{"formula": "InAlP2 (P-4m2) with S replacing 3.12% of the P atoms, i.e. 6.8×10²⁰ S atoms per cm³", "case": "ordered alloy, periodic array of neutral dopants, at the undoped r2SCAN lattice, no spin-orbit coupling", "xc": "HSE06 on r2SCAN geometries", "remark": "this method missed its lab check", "calculated change in the band gap on doping (between the host-like band edges) [eV]": -0.013}